Simulation summary

| Compound | Case | Theory | Remark | Harmonic wavenumber (intensity-weighted mean) [cm-1] |
|---|---|---|---|---|
| H-terminated Si(100)-(2×1) (one H per dimer atom) | band of the Si-H stretch of SiH bonded to three Si (2 modes per cell) at the reacting site after the step Si-H* + Hf(NEtMe)4 → Si-Hf(NEtMe)3* + HNEtMe, in-plane cell area of 1.2 nm² | DFT (PBEsol) | the product may have lower forms | 2071 |
| a-SiO2 surface at a coverage of 4.1 OH/nm² | band of the antisymmetric C-H stretch of CH3 bonded to N (mixed with the symmetric C-H stretch of CH3 bonded to C; 7 modes per cell) at the reacting site after the step O-H* + Hf(NEtMe)4 → O-Hf(NEtMe)3* + HNEtMe, in-plane cell area of 1.5 nm² | rev-vdW-DF2 | such values missed their lab check in r2SCAN+rVV10; one small patch, and a learned potential made the glass; the product may have lower forms | 2929 |